DFT results

When a 3-atom Cu cluster on W(110) (lowest heaped or upright form) is calculated with r2SCAN+rVV10, the smallest Cu-Cu separation within the cluster is 2.31 angstrom, the minimum distance to surface W atoms is 2.51 angstrom, the cluster net charge from Bader analysis is -0.47 e, the net spin magnetization of the cluster by Hirshfeld partitioning is 0.0 μB and the cluster–support adhesion energy, E_adh (gas-phase cluster fixed in the adsorbed geometry as reference, positive for binding) is 6.63 eV. When amorphous WN with one W atom replaced by In (mean over sites) is calculated with RPBE on r2SCAN geometries (remark: not checked against measurements; a learned potential made the glass; only 2 sites gave a value; sites were chosen for an easy hop of the host's atom), the barrier to jump into a neighbouring W vacancy is 0.21 eV. We ran optB88-vdW//rev-vdW-DF2 on the reaction N2H4* + F* → NH2NH* + HF* on Mo(110) (remark: the same calculation in rev-vdW-DF2 missed its lab check; a lower minimum lies just before the saddle) and found that its E_a relative to separately adsorbed reactants is 0.81 eV. When interstitial Mo in wurtzite AlN (space group P63mc) (neutral, averaged over directions) is calculated with r2SCAN + T-matrix and Boltzmann transport (remark: this method missed its lab check), the threshold defect concentration (10% decrease in lattice thermal conductivity κ_lat, 300 K) is 3.8e+18 cm^-3 and the threshold defect concentration (50% decrease in lattice thermal conductivity κ_lat, 300 K) is 4.6e+19 cm^-3. We ran CCSD(T) with measured sublimation enthalpies on the reaction RhCl(PF3)2(g) + 2 O3(g) → Rh(s) + 2 POF3(g) + 1/2 Cl2(g) + 2 O2(g) and found that its ΔH_r at 298 K is -8.56 eV. When the reaction Me-amd* + HI* → HMe-amd* + I* on Ir(111) (HMe-amd: N,N'-dimethylacetamidine, Me-amd: N,N'-dimethylacetamidinate) is calculated with harmonic transition-state theory on RPBE//rev-vdW-DF2, the log10 of the site-normalized forward rate constant in s⁻¹ at unit coverages, 200 °C is 6.7, the log10 of the site-normalized forward rate constant in s⁻¹ at unit coverages, 300 °C is 7.5, the log10 of the site-normalized forward rate constant in s⁻¹ at unit coverages, 400 °C is 8.2 and the log10 k_b (s⁻¹ per site, unit coverages) at 300 °C is 0.9. We ran HSE06-D3(BJ)//r2SCAN+rVV10 on bis(cyclopentadienyl)dimethylhafnium adsorbed on a full inhibitor layer of acetic acid (bound by AcOH + NH2* → C2H3O2* + NH3; 4.3 per nm²) on a-Si3N4 surface bearing 4.3 NH2 groups and 4.3 NH groups per nm² (1.16 nm² cell) (remark: not checked against measurements; one patch of a glass that a learned potential made; the slab has a lower form) and found that its ΔE_ads for the molecularly adsorbed state (negative = stable) is -0.90 eV. When an intermediate of the gas-phase ligand exchange Rh(hfac)(CO)2 + AlH3 → RhH(CO)2 + AlH2(hfac) (singlet, with both the old and the new bonds; hfac: hexafluoroacetylacetonate) is calculated with PW6B95-D3(BJ)//ωB97X-D3(BJ) (remark: not checked against measurements), the enthalpy relative to the separated reactants at 298 K is -131.6 kJ mol⁻¹. When the reaction [C4H7O]* + MoCl5 → Cl* + [C4H7O]MoCl4* at a full inhibitor layer of butanal (bound by butanal → C4H7O* + ½ H2; 5.6 per nm²), less one molecule per cell, on bare TiN(100) (1.78 nm² cell) is calculated with rev-vdW-DF2//r2SCAN+rVV10 (remark: not checked against measurements; in the adsorbed product the ligand only bridges to the surface; other bonds change too), the ΔE_rxn (separated reactants → adsorbed products) is -2.71 eV. We ran r2SCAN+rVV10//rev-vdW-DF2 on Cl elimination from cyclo[CH(SiCl3)CHCHCHCH]* to give cyclo[CH(SiCl2)CHCHCHCH]* + Cl* on the Si-terminated (112) face of tetragonal MoSi2 (remark: the same calculation in rev-vdW-DF2 missed its lab check) and found that its E_TS − E_IS, with the adsorbed reactant as initial state is 1.90 eV and its E_TS − E(gas-phase reactant) is -0.11 eV. When Sc3TlB (space group Pm-3m, no. 221) (r2SCAN structure) is calculated with r2SCAN+SOC, the average carrier speed at the Fermi level is 2.88 ×10⁵ m/s. We ran r2SCAN+SOC on LaTiGe3 (space group P63/mmc, no. 194) (r2SCAN structure) and found that its a-axis ρ₀λ figure of merit in the constant-mean-free-path approximation is 34.7 ×10⁻¹⁶ Ω m², its ρλ along the c axis at constant λ is 31.9 ×10⁻¹⁶ Ω m² and its resistivity times electron mean free path (same λ for all states, from the directional mean of the conductivity) is 33.7 ×10⁻¹⁶ Ω m².